DFT results

With HSE06 ΔSCF on r2SCAN+rVV10 geometries, we obtain for a surface Al atom (bonded to 4 O; 1.9 Å below the adsorbate-free surface's top heavy atom) beside the adsorbed product of the step SiCl3* → SiCl2* + Cl* (earlier: Si2Cl6 dissociates at its bond to SiCl3; SiCl3 = trichlorosilyl) on pristine α-Al2O3(0001) (adsorbed at a surface density of 0.73 × 10¹⁴ per cm²) (remark: its lab check passed, but had no case like this; its calibration, in a metal, may not carry over; the product may have lower forms) an Al 2p3/2 core ionization energy (relative to the vacuum level of the surface with no adsorbate, calibrated using one experimental peak) of 79.76 eV.

Calculations on a surface Al atom (bonded to 3 Al, and to F and N of the adsorbate; 1.1 Å above the adsorbate-free surface's top heavy atom) beside reacted NF3 (split into N (on Al) and 3 × F (on Al)) on clean Al(111) surface (adsorbed at a surface density of 0.91 × 10¹⁴ per cm²) with PBEsol ΔSCF on r2SCAN+rVV10 geometries (remark: its lab check passed, but had no case like this; other products may be lower) yield a binding energy of the Al 2p3/2 photoemission line (zero at the Fermi level, calibrated using one measured line) of 73.08 eV and a ΔEB(Al 2p3/2) relative to the substrate line of 0.43 eV.